DFT results

Crystal	Symmetry	Case	Theory	Specific surface energy [J/m2]
Nb₄InC₂Se	P6̄m2	(112̄0) surface, 4.8 Å film	PET-OMAD-S (machine-learned potential)	2.1